First-principles data

We ran r²SCAN with spin–orbit coupling on Cu2GaAlTe4 [I-4] (remark: The undoped crystal's own electrons and holes change the coefficient by 10 μV/K or more up to 10¹⁸ per cm³ at 900 K, and the second set's often at heavier doping and lower temperature too. Those values hang on the gap, and on giving electrons and holes the same relaxation time. r2SCAN usually makes a gap too narrow. HSE06 gives these bands a gap of 1.39 eV) and found that its undoped electrical conductivity over relaxation time at 600 K is 0.0014 ×10¹⁸ per Ω m s and its undoped electrical conductivity over relaxation time at 900 K is 0.040 ×10¹⁸ per Ω m s.